DFT results

We ran PBEsol on Ge₂SnC₂ (space group Ima2) and found that its near-Fermi-level density of states (DOS, window half-width ≈ 0.2 eV) is 0.379 states/eV per atom.

When Pd₃TeSSe₄ (space group P3m1) (+0.5% biaxial strain in the (0001) plane) is calculated with r2SCAN, the near-Fermi-level density of states (DOS, window half-width ≈ 0.2 eV) is 0.417 states/eV per atom.

We ran r2SCAN on iron(III) telluride (Fe₂Te₃) (space group R-3) and found that its near-Fermi-level density of states (DOS, window half-width ≈ 0.2 eV) is 0.742 states/eV per atom, its spin polarisation of the electronic states near the Fermi level is -26.16 % and its highest spin magnetic moment among all atomic sites is 2.784 Bohr magnetons.

We ran LDA on Zr₂Mn₂CGe₂ (space group I4/mmm) and found that its near-Fermi-level density of states (DOS, window half-width ≈ 0.2 eV) is 0.683 states/eV per atom, its spin polarisation of the electronic states near the Fermi level is -13.38 %, its highest spin magnetic moment among all atomic sites is 0.720 Bohr magnetons, its E_MCA (positive: easy axis, negative: easy plane) is 0.012 meV/atom, its magnetocrystalline anisotropy constant K (K > 0 for an easy axis) is 0.141 MJ/m³ and its orbital magnetic moment μL of the most magnetic species is 0.007 Bohr magnetons.

When CuPdV₂ (space group P4/mmm) is calculated with MS1, the near-Fermi-level density of states (DOS, window half-width ≈ 0.2 eV) is 0.789 states/eV per atom and the Fermi-surface average of vF is 3.390 10⁵ m/s.

When TiKTe₂ (space group R3m) is calculated with PBEsol, the near-Fermi-level density of states (DOS, window half-width ≈ 0.2 eV) is 0.479 states/eV per atom, the Fermi-surface average of vF is 1.675 10⁵ m/s, the spin polarisation of the electronic states near the Fermi level is 55.02 %, the Hill-averaged shear modulus GH is 19.91 GPa, the Hill-averaged Young's modulus is 49.88 GPa and the stiffness matrix element C11 is 53.50 GPa.

When PdSn (space group Pnma) (+0.8% uniaxial strain along [010]) is calculated with SOGGA, the near-Fermi-level density of states (DOS, window half-width ≈ 0.2 eV) is 0.250 states/eV per atom.

When Ga₆Au₃Pd (space group P3m1) (at 12 GPa) is calculated with MS-PBEl, the near-Fermi-level density of states (DOS, window half-width ≈ 0.2 eV) is 0.269 states/eV per atom.